{"compound": "antiperovskite K3OBr", "method": "r²SCAN+rVV10", "calculated Kane energy at the minimum direct band gap [eV]": 0.74, "calculated absorption onset offset E_onset − Eg [eV]": 0.08}
{"compound": "Ba5Hf3Sb2O15", "space_group": "Cmcm", "method": "DFT (r2SCAN)", "calculated Kane energy at the minimum direct band gap [eV]": 0.01}
{"compound": "Cl1 Sb1 Se2 Sn1", "space_group": "R3m, #160", "method": "r²SCAN+rVV10", "calculated Kane energy at the minimum direct band gap [eV]": 0.97}
{"compound": "chalcopyrite ZnSiSb2", "method": "DFT (r2SCAN)", "calculated Kane energy at the minimum direct band gap [eV]": 5.45, "calculated absorption onset offset E_onset − Eg [eV]": 0.29}
{"compound": "Na1 Nb1 Se2", "space_group": "P63/mmc, #194", "method": "r²SCAN+rVV10", "calculated Kane energy at the minimum direct band gap [eV]": 2.47, "calculated absorption onset offset E_onset − Eg [eV]": 0.61}
{"compound": "Cd1 O6 S2 Tc2", "space_group": "P-3m1, #164", "method": "DFT (r2SCAN)", "calculated Kane energy at the minimum direct band gap [eV]": 0.00}
{"compound": "Al1 N4 Nb2 Sc1", "space_group": "P-3m1, #164", "method": "r²SCAN+rVV10", "calculated Kane energy at the minimum direct band gap [eV]": 4.53}
{"compound": "In2(BF4)F", "space_group": "P-1", "method": "DFT (r2SCAN)", "calculated Kane energy at the minimum direct band gap [eV]": 3.56}